Calculated properties

Ga2Si2O7 in C2/m, (110) surface, 14.5 Å film
functional: DFT-PBEsol
ionization energy: 7.85 eV